DD-PBE0 on HSE06 geometries gives the F<sub>O</sub> defect in m-HfO<sub>2</sub> (charge 0, spin 1/2, on the O site with 3 Hf at a mean 2.08 Å, about C1 symmetry, nucleus: Hf with 7 O at 2.04 to 2.25 Å, 3.53 Å from the atom with the most spin) (remark: hardly checked against measurements for such a metal; the orbital term is left out, and may be large; the isotropic part lacks core polarization) an isotropic ¹⁷⁷Hf hyperfine coupling a of 11.4 MHz and an axial ¹⁷⁷Hf hyperfine coupling b (A∥ = a + 2b) of -0.35 MHz.